Computed values

We ran r2SCAN ΔSCF on an O atom (neighbours Ga at 1.83 Å (which has 4 O), Zn at 1.93 Å (4 O), Zn at 1.98 Å (5 O); 3.64 Å from the defect) at an O vacancy holding one H (charge -1; as H on metal; the missing O was bonded to 1 In, 1 Ga and 1 Zn; nearest metals Ga at 1.4 Å, In at 1.7 Å, Zn at 2.2 Å, Zn at 3.3 Å and In at 3.5 Å) in amorphous InGaZnO4 (remark: not checked against measurements; a learned potential made the glass; metals trap two of the electrons, and in HSE06 such forms are almost never as stable as charge +1; without the cell's charged background, about 0.2 eV higher per unit of positive charge) and found that its core-level O 1s binding-energy shift (relative to its element's mean in the defect-free film) is -0.21 eV.